Within optB88-vdW, Ti2HfN3 (Immm, No. 71) is found to have a volume per atom of 10.3 Å^3/atom.